First-principles data

At the r2SCAN+rVV10 shifted to the HSE06 gap level, YAsO3 [R-3] shows a threshold energy for direct absorption of 1 per micrometer of 5.71 eV, a computed absorption onset relative to the band gap of 0.08 eV, a threshold energy for direct absorption of 10 per micrometer of 5.77 eV, an absorption coefficient at 589 nm from direct transitions of 0.00 per μm and an ideal solar conversion efficiency of a 0.5 micron thick PV cell without phonon-assisted absorption of 0.0 %.

At the r2SCAN meta-GGA level, Mg2In5 [P4/mbm] shows a worst-axis resistivity scaling figure of merit ρ0 × λ of 11.1 ×10⁻¹⁶ Ω m².

At the r2SCAN+rVV10 level, CsTi5Te8 [C2/m] shows a mean Bader effective charge QB of Cs of 0.77 e, a mean Bader effective charge QB of Ti of 1.41 e and a mean Bader effective charge QB of Te of -0.98 e.

At the r2SCAN meta-GGA level, Au3O4 [P21/c] shows a ⟨V_Bader⟩(Au) of 17.6 Å³ and a ⟨V_Bader⟩(O) of 11.3 Å³.

At the r2SCAN shifted to the HSE06 gap level, Gd(TeO3)F [P21/m] shows a refractive index at 589 nm nearly normal to the bc plane of 1.71, a b-axis refractive index at 589 nm of 1.83 and a refractive index at 6° from [001] at a wavelength of 589 nm of 1.89.

At the r2SCAN meta-GGA level, PrPt2B2C [I4/mmm] shows a bulk modulus B0 of 207 GPa.

According to r2SCAN meta-GGA, Zr3Cu4Si2 [P-62m] has a computed VBM–CBM gap of 0.00 eV.

According to r2SCAN meta-GGA, Zr2AuAl [P4/mmm] has a worst-axis resistivity scaling figure of merit ρ0 × λ of 22.9 ×10⁻¹⁶ Ω m².

At the r2SCAN meta-GGA level, Ga(NO2)(NO3)4 [I-4] shows a r2SCAN gap without SOC of 2.26 eV.

According to r2SCAN meta-GGA, ZrTi2Ni2Pd2As4 [Pm] has a 4d-projected local density of states at the Fermi level per eV per zirconium atom of 0.23, a 3d-projected local density of states at the Fermi level per eV per titanium atom of 0.37, a 3d-projected local density of states at the Fermi level per eV per nickel atom of 0.16, a 4d-projected local density of states at the Fermi level per eV per palladium atom of 0.082, a 4s-projected local density of states at the Fermi level per eV per arsenic atom of 0.004 and a 4p-projected local density of states at the Fermi level per eV per arsenic atom of 0.070.

At the r2SCAN meta-GGA level, CsGaH3 [P-1] shows an enthalpy of formation of -0.29 eV/atom.

At the r2SCAN+rVV10 level, C13H15N5O2S [P-1] shows a H–N nearest-neighbor distance of 1.02 angstrom, a C–H nearest-neighbor distance of 1.08 angstrom, a C–O nearest-neighbor distance of 1.22 angstrom, a C–N nearest-neighbor distance of 1.32 angstrom, a shortest C–C distance of 1.39 angstrom and a C–S nearest-neighbor distance of 1.67 angstrom.

According to r2SCAN+rVV10, CsLiBaBr4 [P21/m] has a splitting of the top two valence bands of 0.05 eV.

At the r2SCAN+U level, FeSnF4 [P-1] shows a number of electrons in occupied 3d states per Fe atom of 6.1, a normalized first moment of the occupied Fe 3d projected density of states about the VBM of -3.25 eV, a number of electrons in occupied 5s states per Sn atom of 1.7, a normalized first moment of the occupied Sn 5s projected density of states about the VBM of -4.65 eV, a number of electrons in occupied 5p states per Sn atom of 0.8 and a normalized first moment of the occupied Sn 5p projected density of states about the VBM of -5.18 eV.

At the r2SCAN+rVV10 level, Cs2EuCl4 [I4/mmm] shows a hole effective density of states (Nv) at room temperature of 1.7e+21 cm^-3 and an energy separation to the next valence band of the same spin of 0.00 eV.

According to r2SCAN meta-GGA, ScMg4In5 [P4/mmm] has a principal component of the electric field gradient at the scandium site of 1.90 ×10²¹ V/m², an asymmetry parameter η of the Sc EFG tensor of 0.00, a magnitude of the Sc quadrupole coupling constant of 10.1 MHz and a position of the highest-frequency peak in the scandium NQR spectrum of 2.17 MHz.